DFT (PBEsol) gives the (100) facet of Ti2NbCN2 [I4mm] (thickness t = 7.6 Å) a work function of 3.38 eV.
r2SCAN meta-GGA predicts that the (110) facet of V3CoNi2 [P4/mmm] (thickness t = 7.1 Å) has a work function of 4.43 eV.
vdW-DF2 gives the (10-10) facet of Mg3RuPd2Sn3 [P-62m] (thickness t = 6.6 Å) a work function of 4.48 eV.
r2SCAN+D3(BJ)-ATM gives the (11-20) facet of AgAl6 [R-3m] (thickness t = 5.7 Å) a work function of 4.23 eV.
r2SCAN+SOC predicts that the (100) surface of LaIrSn3 [I4mm] (11.9 Å film) has a work function of 4.04 eV.
DFT-LDA gives a neutral S-on-P antisite (SP) in a sheet of AuPS2 (supercell size: 32 atoms) (remark: doubtful) a work function of 5.31 eV.
HSE06 hybrid DFT predicts that the (101) facet of CrIr [P4/mmm] (thickness t = 8.6 Å) has a work function of 5.15 eV.
HISS predicts that the (010) facet of Y6Au5Sn [Cmmm] (thickness t = 15.2 Å) has a work function of 3.49 eV.